Calculated properties

Compound  Space group  System  Functional  Result
monoclinic Mo3ReS4Te4  Pm  under 2 GPa  r²SCAN+D3(BJ)  computed bandgap 0.0 eV
tetragonal RuIn3  P42/mnm  -1.5% uniaxial deformation along [001]  GGA-PBEsol  computed E_g (direct) 0.590 eV